Sc4CuAg3 (Im-3m) by WC (remark: doubtful: it includes the strain energy of another functional's geometry) => alloy formation enthalpy from the Pm-3m parent compounds ScAg and ScCu 18.68 meV per atom